## Mg₆ZnS₇ in R3̄m
PBE results
directionally averaged hole effective mass (harmonic mean): 0.928 m_e

## TiAl (titanium aluminide) in R3̄m
r2SCAN results
near-Fermi-level density of states (DOS, window half-width ≈ 0.2 eV): 1.029 states/eV per atom
mean carrier speed at the Fermi energy: 2.927 10⁵ m/s
energy difference ΔE with respect to the P6̄m2 phase: 70.79 meV atom⁻¹

## Ba₂SnRuO₆ in Fm3̄m
r2SCAN results
heat of formation: -2.24 eV/atom

## HfTi₂Si₂ in I4/mmm, ε_biax = +1.2% in the (110) plane
PBE results
a: 3.799 angstrom
c: 11.64 angstrom
density: 6.533 g/cm3
⟨dNN⟩: 2.539 angstrom
shortest center-to-vertex distance in the Ti coordination polyhedron: 2.586 angstrom
distance from Ti to its farthest first-shell neighbor: 2.714 angstrom